Calculated properties

1. bond-cleaving attack of F⁻ in water on the Zr–N bond of Zr(OH)₃-NHZr(OH)₃ (a model cluster for an oxidized Zr nitride surface), 1 M etchant, 3 more waters treated explicitly, bond from the metal to the incoming group forms first: ωB97M-V/SMD//B3LYP-D4 (remark: this method missed its lab check; includes the metal's uptake of water; the metal may hold too few waters; forms with a further bridge, which can be much lower, were left out) G_rel of the reactant complex (RC) at 25 °C, with the infinitely separated reactants set to zero -123.3 kJ/mol, free energy of the Zr–F bond-forming transition state TS1 relative to the isolated reactants at 25 °C -110.5 kJ/mol, G(intermediate) − G(separated reactants) at 25 °C (bond intact, new non-aqua ligand on the metal) -172.3 kJ/mol, Gibbs free energy change ΔG on going from the separated reactants to the second TS (Zr–N scission) at 25 °C -114.2 kJ/mol, product-complex free energy at 25 °C, referenced to the free reactants -201.4 kJ/mol
2. interstitial oxygen in an a-HfO₂ stack contacted on both sides by Ti₃AlC(001) electrodes, 1.2 Å from the outermost atomic plane of the electrode at interface 1, 7.2×10¹³ cm⁻²: GGA-PBEsol (remark: one site in one model; not checked against measurements) E_f at the electrode's E_F (O₂ molecule reference) -4.75 eV
3. β-Si₃N₄(0001) surface with OH and NH densities of 6.0 and 6.0 nm⁻², respectively, reaction N-H* + Hf(NMe2)4 → N-Hf(NMe2)3* + HNMe2 (Hf(NMe2)4 = tetrakis(dimethylamido)hafnium) at a full inhibitor layer of (dimethylamino)trimethylsilane (bound by SiMe3(NMe2) + H* → SiC3H9* + C2H7N; 2.0 per nm²), less one molecule per cell,, simulation cell cross-section 1.50 nm²: rev-vdW-DF2//r2SCAN+rVV10 (remark: not checked against measurements; an unconfirmed saddle; other bonds change too; the slab has a lower form) apparent barrier (transition state vs. separated reactants) 0.22 eV, surface reaction barrier starting from the adsorbed state 1.30 eV, change in transition-state energy due to the inhibitor (inhibited − uninhibited, most favorable site on each) 0.37 eV
4. reaction of adsorbed NH with adsorbed O to give adsorbed OH and adsorbed N on the Si-terminated (10-12) surface of NbSi₂: harmonic transition-state theory on r2SCAN+rVV10//rev-vdW-DF2 (remark: the same calculation in rev-vdW-DF2 missed its lab check on barriers; the surface itself rearranges) log10 k_fwd (s⁻¹ per site, unit coverages) at 200 °C 2.1, log10 k_fwd (s⁻¹ per site, unit coverages) at 300 °C 4.0, log10 k_fwd (s⁻¹ per site, unit coverages) at 400 °C 5.3, base-10 logarithm of the per-site reverse rate constant in s⁻¹ at 300 °C and unit coverages 10.9
5. 4H-SiC, 4H, isotropic average: PBEsol (partly with r2SCAN force constants) + Boltzmann transport (3- and 4-phonon and isotope scattering) (remark: not checked against measurements) phonon thermal conductivity at 300 K with mean free paths limited to 20 nm by boundary scattering 31.5 W/(m K), phonon thermal conductivity at 300 K with mean free paths limited to 100 nm by boundary scattering 91.8 W/(m K), phonon thermal conductivity at 300 K with mean free paths limited to 1000 nm by boundary scattering 231 W/(m K)
6. transition state for the gas-phase ligand-exchange reaction MoO₂Br₂ + SiH₂I₂ → MoO₂BrI + SiH₂BrI, singlet pathway: ωB97X-D3(BJ) magnitude of ν_imag 88 cm⁻¹, overall charge on the first reactant's atoms by Hirshfeld (stockholder) partitioning -0.05 e
7. VSi₂ (#180), native Si interstitial: RPBE + transition-state theory with r2SCAN vibrations (remark: the same calculation in r2SCAN missed its lab check on diffusion in compounds) log₁₀(D_d / cm² s⁻¹) of the defect itself at 300 °C, perpendicular to the c axis -8.2
8. amorphous oxide with a metal composition of In:Ga:Zn = 3:1:2, O atom (of a hydroxyl; neighbours Zn at 2.02 Å (which has 4 O), In at 2.13 Å (5 O), In at 2.38 Å (5 O); H at 0.970 Å; 0.97 Å from the defect) at interstitial H (charge +1; as a hydroxyl; nearest metals Zn at 2.5 Å, In at 2.5 Å, Zn at 2.7 Å, In at 2.8 Å and Ga at 3.5 Å): HSE06 ΔSCF on r2SCAN geometries (remark: a learned potential made the glass; includes a lasting rearrangement of the glass; without the cell's charged background, about 0.2 eV higher per unit of positive charge) O 1s core-level binding energy shift relative to the O average in the defect-free film 2.10 eV
9. gaseous InMe2(Me-amd)⁻, doublet, rearranged, anion of: (N,N'-dimethylacetamidinato)dimethylindium: ωB97X-D3(BJ) (remark: the ion is at best metastable) vibrational zero-point energy 5.466 eV
10. the gas-phase dissociation SeHMe → SeH + CH3: ωB97M-V//ωB97X-D3(BJ) (remark: not checked against measurements) bond dissociation energy D_0 2.62 eV
11. SiCl₃OC(CH₃)(CHC(CH₃)(O))* → acac* + SiCl₃* on the Si-terminated NiSi₂(111) surface, acac: acetylacetonate: harmonic transition-state theory on optB88-vdW//rev-vdW-DF2 (remark: the same calculation in rev-vdW-DF2 missed its lab check on barriers; only an estimate, as no saddle converged) base-10 logarithm of the per-site reverse rate constant in s⁻¹ at 300 °C and unit coverages -0.6, log10 of the probability of reaction per surface impingement from the gas at 300 °C -1.0
12. RuO₂/o-Hf₀.₅Zr₀.₅O₂/RuO₂ stack in short circuit ((001)-oriented Pca2_1 film, O-terminated (100) electrodes), 8 cation planes thick, ordered alloy, rutile RuO2 strained to fit the film, abrupt single-domain model, polarization counted from cubic fluorite, polarized from bottom to top, with one O vacancy in the outermost layer at the top interface, one per 79 Å², neutral cell, planes counted from the interface that the polarization points away from: r2SCAN+rVV10 (remark: not checked against measurements; the film became distorted at an interface) energy shift of the bands in cation layer 1 upon defect formation (E_F set to zero) -0.08 eV, energy shift of the bands in cation layer 2 upon defect formation (E_F set to zero) -0.06 eV, energy shift of the bands in cation layer 3 upon defect formation (E_F set to zero) -0.05 eV, energy shift of the bands in cation layer 4 upon defect formation (E_F set to zero) -0.10 eV, energy shift of the bands in cation layer 5 upon defect formation (E_F set to zero) -0.14 eV, energy shift of the bands in cation layer 6 upon defect formation (E_F set to zero) -0.19 eV